Ba3Zn2NiO6 in C2; r²SCAN+rVV10; mean electron mass: 0.80 electron masses
monoclinic Ga$_{6}$As$_{5}$Sb in Cm, No. 8; DFT-r2SCAN (remark: doubtful); mean electron mass: 0.17 electron masses
monoclinic SrCuInS$_{3}$ in P2$_{1}$/m, No. 11; DFT-r2SCAN; mean electron mass: 0.26 electron masses
orthorhombic Rb$_{2}$GeClI$_{3}$ in Immm, No. 71; DFT-PBEsol; mean electron mass: 0.12 electron masses
rhombohedral YInSe$_{3}$ in R3m, No. 160; DFT (LDA); mean electron mass: 0.16 electron masses
WSTe in Pm; r²SCAN+D3(BJ); mean electron mass: 0.55 electron masses
orthorhombic CuAlTe$_{2}$ in Fdd2, No. 43; DFT-r2SCAN; mean electron mass: 0.14 electron masses
monoclinic InGaSe$_{3}$ in P2$_{1}$/m, No. 11, 2D slab, layer count 3; GAM; mean electron mass: 0.31 electron masses
cubic Rb$_{2}$MgCdF$_{6}$ in Fm-3m, No. 225; DFT-r2SCAN; mean electron mass: 0.54 electron masses
Al2TeSeS3 in No. 8; v2-sregTM; mean electron mass: 0.28 electron masses
monoclinic GeSnO$_{4}$ in P2$_{1}$/c, No. 14; DFT-r2SCAN; mean electron mass: 0.23 electron masses
triclinic LiAgHgSnS$_{3}$Te in P1, No. 1; SG4; mean electron mass: 0.11 electron masses
BaInGaO4 in Imma; PBEsol+D3; mean electron mass: 0.27 electron masses
monoclinic Na$_{7}$Ag$_{5}$Sb$_{4}$O$_{16}$ in P2, No. 3; DFT-r2SCAN; mean electron mass: 0.47 electron masses
monoclinic SnSe in P2$_{1}$/m, No. 11, 2D slab, layer count 4; EV93 (remark: doubtful: the cells may differ in a second way, such as a distortion that only some of them made, so their differences needn't come from the stated change); mean electron mass: 1.19 electron masses
Al2GaInP2Sb2 in No. 8; r²SCAN+SOC (remark: doubtful: the gap is so narrow that the bands may be inverted); mean electron mass: 0.28 electron masses
Bi2Sb4S3Te6 in Cm, sheet, 1 layer; r²SCAN+D3(BJ); mean electron mass: 0.17 electron masses
Th2Tl2Au2Se5S in Amm2; DFT-r2SCAN; mean electron mass: 0.37 electron masses
monoclinic WMo$_{2}$SSe$_{5}$ in Cm, No. 8, 2D slab, layer count 2; DFT (LDA) (remark: doubtful); mean electron mass: 0.69 electron masses
trigonal Y$_{2}$CI$_{2}$ in P-3m1, No. 164; optB88-vdW; mean electron mass: 0.44 electron masses
trigonal MgPbSnSe$_{3}$ in P3m1, No. 156; DFT-r2SCAN; mean electron mass: 0.26 electron masses
monoclinic Al$_{6}$PAs$_{5}$ in C2, No. 5; DFT-r2SCAN; mean electron mass: 0.31 electron masses
trigonal BiSeBr in P3m1, No. 156; rVV10; mean electron mass: 0.32 electron masses
BaAu2SiSe4 in I222; TM; mean electron mass: 0.28 electron masses